Crystal	Space group	Case	Theory	Remark	Conduction band minimum below the vacuum level [eV]
PtPdTe2Se2	Pm	sheet, 1 layer	optB88-vdW	doubtful	5.15
TlGaSeTe	No. 160	2D slab, 2 monolayers	PBEsol+D3	doubtful	3.87
Ge2SiN4	No. 11	(010) facet, d_slab = 7.6 Å	PW91	-	4.99
In4NP3	R3m	(11-20) surface, 10.2 Å film	PBEsol	-	4.54